First-principles data

m-HfO2, silicon-lithium pair (Si_Hf–Li_i); HSE06 (remark: some electrons of Si_Hf(-2) may be the host's own; some electrons of Li_i(-1) may be the host's own); pair binding energy (energy cost of separating the pair) for Fermi level at the conduction band minimum 1.13 eV